{"formula": "HfSeTe", "case": "2D sheet, two monolayers stacked with a 180° twist, tellurium above tellurium", "xc": "PBE", "remark": "doubtful", "WF [eV]": 4.8}
{"formula": "ZnAl2S4", "case": "sheet, two layers, parallel, S over Al", "xc": "LDA", "remark": "doubtful", "WF [eV]": 3.4}
{"formula": "indium telluride (In2Te3)", "case": "2D sheet, bilayer, parallel stacking, Te above subsurface Te", "xc": "r2SCAN+D3(BJ)", "WF [eV]": 5.4}
{"formula": "GeSb2Te4", "case": "2D sheet, bilayer, parallel stacking, Te over Sb", "xc": "rev-vdW-DF2", "remark": "doubtful", "WF [eV]": 4.4}
{"formula": "PtClBr", "case": "sheet, two layers, parallel, Br over Br", "xc": "PBE+D3(BJ)", "remark": "doubtful", "WF [eV]": 5.2}
{"formula": "GeSb2S4", "case": "2D sheet, bilayer, parallel stacking, S over Ge", "xc": "LDA", "remark": "doubtful", "WF [eV]": 6.0}
{"formula": "yttrium chloride (YCl)", "case": "2D sheet, bilayer, parallel stacking, Cl over Y", "xc": "vdW-DF2", "WF [eV]": 5.0}
{"formula": "niobium selenide (NbSe2)", "case": "2D sheet", "xc": "LDA", "WF [eV]": 5.8}
{"formula": "SrPbPI", "case": "sheet, two layers, turned 180°, Pb over Sr", "xc": "LDA", "remark": "doubtful", "WF [eV]": 6.1}
{"formula": "tantalum sulfide (TaS2)", "case": "2D sheet, bilayer, 180° twist, S on top of Ta", "xc": "rev-vdW-DF2", "WF [eV]": 5.3}
{"formula": "vanadium sulfide (VS2)", "case": "2D sheet, parallel-stacked bilayer, S on top of S", "xc": "PBE+D3(BJ)", "WF [eV]": 5.5}